Computed values

1. single Rh adatom at an A-type step on Rh(111) with Zn in every other edge site: transition-state theory on PBEsol (remark: the same calculation in r2SCAN+rVV10 missed its lab check on barriers; the added element's arrangement is assumed) rate per path of hopping along the step's foot (25 °C) 0.0063 s⁻¹, rate per path of hopping along the step's foot (100 °C) 6.2 s⁻¹, rate per path of hopping along the step's foot (250 °C) 16000 s⁻¹, rate per path of hopping along the step's foot (400 °C) 1.3e+06 s⁻¹
2. single Mo adatom at a close-packed step on Mo(110) with Mg in every other edge site: transition-state theory on RPBE with r2SCAN+rVV10's prefactor (remark: the same calculation in r2SCAN+rVV10 missed its lab check on barriers; the adatom is metastable, as it's lower once it enters or rearranges the surface; the added element's arrangement is assumed) rate per path of hopping along the step's foot (25 °C) 0.00059 s⁻¹, rate per path of hopping along the step's foot (100 °C) 0.76 s⁻¹, rate per path of hopping along the step's foot (250 °C) 2700 s⁻¹, rate per path of hopping along the step's foot (400 °C) 250000 s⁻¹
3. a single Ir adatom at a B step (with a triangular microfacet), with Sn in every second site of its edge, of Ir(111): transition-state theory on RPBE with r2SCAN+rVV10's prefactor (remark: the same calculation in r2SCAN+rVV10 missed its lab check on barriers; the adatom is metastable, as it's lower once it enters or rearranges the surface; the added element's arrangement is assumed) rate per path of hopping along the step's foot (25 °C) 0.088 s⁻¹, rate per path of hopping along the step's foot (100 °C) 43 s⁻¹, rate per path of hopping along the step's foot (250 °C) 50000 s⁻¹, rate per path of hopping along the step's foot (400 °C) 2.5e+06 s⁻¹
4. single Cu adatom at an A-type step on Cu(111) with W in every other edge site: transition-state theory on r2SCAN+rVV10 with PBEsol's prefactor (remark: this method missed its lab check on barriers; the slab's magnetism may be an artefact; the added element's arrangement is assumed) rate per path of hopping along the step's foot (25 °C) 1.5e+06 s⁻¹, rate per path of hopping along the step's foot (100 °C) 3e+07 s⁻¹, rate per path of hopping along the step's foot (250 °C) 8.8e+08 s⁻¹, rate per path of hopping along the step's foot (400 °C) 5.8e+09 s⁻¹
5. isolated Ir(ads) at step B (triangular microfacet) of Ru(0001): transition-state theory on RPBE with PBEsol's prefactor (remark: the same calculation in r2SCAN+rVV10 missed its lab check on barriers) rate per path of hopping along the step's foot (25 °C) 0.56 s⁻¹, rate per path of hopping along the step's foot (100 °C) 170 s⁻¹, rate per path of hopping along the step's foot (250 °C) 110000 s⁻¹, rate per path of hopping along the step's foot (400 °C) 4.1e+06 s⁻¹